DFT results

We ran r²SCAN+rVV10 on single ruthenium adatom on suspended monolayer HfS₂ (1T polytype) without defects (remark: this method missed its lab check) and found that its E_sheet + E_free atom − E_sheet+atom at the most stable site is 4.53 eV, its energy at the penetration transition state, referenced to the free atom is -1.91 eV, its energy at the most stable site relative to bulk Ru is 2.14 eV and its ETS for penetration vs. bulk Ru is 4.76 eV.
We ran LAK on r²SCAN geometries on an O atom (bonded to 1 Ga and 2 Zn; 2.03 Å from the defect) at an O vacancy (charge +2; the missing O was bonded to 1 In, 1 Ga and 1 Zn; nearest metals Zn at 2.1 Å, Ga at 2.4 Å, In at 2.5 Å, In at 3.0 Å and Zn at 3.0 Å) in In-Ga-Zn oxide (amorphous, 4:2:3 metal atomic ratio) (remark: such values missed their lab check; a learned potential made the glass) and found that its ¹⁷O NMR quadrupolar coupling parameter C_Q is 5.21 MHz.